Computed values

We ran r2SCAN+rVV10 on Cd(0001) deposited on CaF2(111) (remark: this method failed a lab check: a work of adhesion's change between two substrates) and found that its work of separation is 0.34 J/m², its work of adhesion (at most twice the metal's surface energy) is 0.34 J/m² and its contact angle is 105 degrees. We ran r2SCAN+rVV10 on RuAl(110) on ZrO2(001) (tetragonal zirconia structure) (remark: this method failed a lab check: a work of adhesion's change between two substrates) and found that its work of separation is 1.58 J/m², its work of adhesion (at most twice the metal's surface energy) is 1.58 J/m² and its contact angle is 115 degrees. When Co(0001) deposited on MgWO4(010) is calculated with r2SCAN+rVV10 (remark: this method failed a lab check: a work of adhesion's change between two substrates), the work of separation is 0.80 J/m², the work of adhesion (at most twice the metal's surface energy) is 0.80 J/m² and the contact angle is 133 degrees. When Au(001) deposited on NbN(001) is calculated with r2SCAN+rVV10, the work of separation is 2.11 J/m², the work of adhesion (at most twice the metal's surface energy) is 2.11 J/m², the contact angle is 59 degrees and the spacing is 1.95 Å. When K(110) deposited on Ca-terminated CaZrO3(010) is calculated with r2SCAN+rVV10 (remark: this method failed a lab check: a work of adhesion's change between two substrates), the work of separation is 0.37 J/m², the work of adhesion (at most twice the metal's surface energy) is 0.26 J/m² and the contact angle is 0 degrees. When cubic HfN(100)/hexagonal BaAg5(10-10) is calculated with r2SCAN+rVV10, the work of separation is 1.72 J/m², the shortest distance across is 2.43 Å and the contact potential is -1.97 eV. When Pm-3m ZrRu(111) on P-3c1 Mg4Nb2O9(0001) is calculated with r2SCAN+rVV10 (remark: this method failed a lab check: work of separation), the work of separation is 1.78 J/m². We ran r2SCAN+rVV10 on tetragonal Zr3Si(100)/fcc Pd(100) and found that its work of separation is 4.93 J/m², its shortest distance across is 2.36 Å and its contact potential is -1.44 eV. When Imma Zn2SnO4(101) [spinel (111)] on I-42d MgSiAs2(100) is calculated with r2SCAN+rVV10, the work of separation is 2.23 J/m², the shortest distance across is 1.70 Å and the interface dipole is -1.92 eV. We ran r2SCAN+rVV10 on tetragonal TaAs(103)/rhombohedral Sb2Te3(0001) (remark: this method failed a lab check: work of separation) and found that its work of separation is 0.47 J/m². We ran r2SCAN+rVV10 on scheelite-type SrZnF4(112)/rhombohedral Sr2NI(0001) and found that its work of separation is 0.45 J/m², its shortest distance across is 2.37 Å and its interface dipole is -0.35 eV. When β′-NbRu(111)/rhombohedral SrCN2(01-12) is calculated with r2SCAN+rVV10 (remark: this method failed a lab check: work of separation), the work of separation is 1.58 J/m².